{"formula": "ZrSiTe", "case": "2D form", "xc": "PET-MAD-S 1.6 (machine-learned potential)", "remark": "without LO-TO splitting", "maximum zone-center phonon frequency (no LO-TO splitting) [cm^-1]": 316}
{"formula": "NbHfCN", "sg": "P3m1, No. 156", "xc": "PET-OMat-S (machine-learned potential)", "remark": "without LO-TO splitting", "maximum zone-center phonon frequency (no LO-TO splitting) [cm^-1]": 642}
{"formula": "Rh₃YC", "sg": "Pm-3m, No. 221", "xc": "PET-OMAD-S (machine-learned potential)", "remark": "without LO-TO splitting", "maximum zone-center phonon frequency (no LO-TO splitting) [cm^-1]": 366}
{"formula": "ordered Sn₀.₅Ge₀.₅O", "sg": "P4/nmm, No. 129", "case": "+3% biaxial strain in the (001) plane, other dimensions held", "xc": "LDA", "remark": "without LO-TO splitting", "maximum zone-center phonon frequency (no LO-TO splitting) [cm^-1]": 520}
{"formula": "TiPb₃F₁₀", "sg": "Pmmm, No. 47", "xc": "PET-MAD-S 1.6 (machine-learned potential)", "remark": "without LO-TO splitting", "maximum zone-center phonon frequency (no LO-TO splitting) [cm^-1]": 515}
{"formula": "NiW", "sg": "P4/mmm, No. 123", "xc": "PBEsol", "remark": "without LO-TO splitting", "maximum zone-center phonon frequency (no LO-TO splitting) [cm^-1]": 226}
{"formula": "CuZn2GaS4", "sg": "I-42m", "case": "+1% uniaxial strain along [001]", "xc": "r2SCAN", "remark": "without LO-TO splitting", "maximum zone-center phonon frequency (no LO-TO splitting) [cm^-1]": 354}
{"formula": "PtAs2", "sg": "P-3m1", "xc": "PBE+D3(BJ)", "remark": "without LO-TO splitting", "maximum zone-center phonon frequency (no LO-TO splitting) [cm^-1]": 182}